Calculated properties

r2SCAN gives YTaN2 (space group Pnma, No. 62) a shear modulus of 155 GPa and a Young's modulus of 380 GPa.
r2SCAN gives KLiCdO2 (space group C2/m) a shear modulus of 19.6 GPa and a Young's modulus of 52.6 GPa.
r2SCAN predicts that BaRuO4 (space group I4_1/a, No. 88) has a shear modulus of 21 GPa and a Young's modulus of 56 GPa.
r2SCAN predicts that NaLa2TaO6 (space group P2_1/c, No. 14) has a shear modulus of 56 GPa and a Young's modulus of 143 GPa.
r2SCAN gives Sr2CaF6 (space group I4/mmm, No. 139) a shear modulus of 37 GPa and a Young's modulus of 95 GPa.
PBEsol gives RhCu8 (space group I4/mmm, No. 139) a shear modulus of 59 GPa and a Young's modulus of 159 GPa.
r2SCAN predicts that CuZn2AlSe4 (space group Cm, No. 8) has a shear modulus of 29 GPa and a Young's modulus of 77 GPa.
r2SCAN predicts that NaScSnO4 (space group Pmc2_1, No. 26) has a shear modulus of 72 GPa and a Young's modulus of 182 GPa.
r2SCAN predicts that β-iron monoboride has a shear modulus of 165 GPa and a Young's modulus of 401 GPa. Experimentally, it has a Young's modulus of 600 GPa (orthorhombic).
r2SCAN predicts that Ag2HgSiTe2S2 (space group C2, No. 5) has a shear modulus of 14 GPa and a Young's modulus of 38 GPa.
r²SCAN+U gives Fe9Ti3O16 (space group P-1) a shear modulus of 55 GPa and a Young's modulus of 150 GPa.
r²SCAN+rVV10 predicts that CdZnSi2As4 (space group I-4, No. 82) has a shear modulus of 41 GPa and a Young's modulus of 103 GPa.
r2SCAN gives YO (space group R-3m) a shear modulus of 52.1 GPa and a Young's modulus of 135 GPa.
r2SCAN gives NbAuAl2 (space group P4/mmm, No. 123) a shear modulus of 76 GPa and a Young's modulus of 195 GPa.
r²SCAN+rVV10 gives Ca5Bi2Se2S6 (space group P-3m1, No. 164) a shear modulus of 29 GPa and a Young's modulus of 73 GPa.
r2SCAN gives Y-124 (space group Cmmm, No. 65) a shear modulus of 51 GPa and a Young's modulus of 133 GPa.
r2SCAN gives zinc silicon nitride (space group I-42d, No. 122) a shear modulus of 128 GPa and a Young's modulus of 321 GPa.
r²SCAN+rVV10 gives titanium triselenide (space group P2_1/m, No. 11) a shear modulus of 23 GPa and a Young's modulus of 57 GPa.
r2SCAN predicts that Fe4AlSn (space group F-43m, No. 216) has a shear modulus of 67 GPa and a Young's modulus of 171 GPa.
r²SCAN+rVV10 predicts that Na6Zn(SO4)4·2H2O (space group P-1, No. 2) has a shear modulus of 25 GPa and a Young's modulus of 64 GPa.
r2SCAN predicts that Ca2Pt12Si7 (space group P-3) has a shear modulus of 50.9 GPa and a Young's modulus of 140 GPa.
r2SCAN gives NaCuO (space group I4/mmm, No. 139) a shear modulus of 25 GPa and a Young's modulus of 64 GPa.
r²SCAN+U predicts that CuNi9O10 (space group P-1, No. 2) has a shear modulus of 95 GPa and a Young's modulus of 247 GPa.
r2SCAN gives RbBiO2 (space group C2/c) a shear modulus of 16 GPa and a Young's modulus of 39 GPa.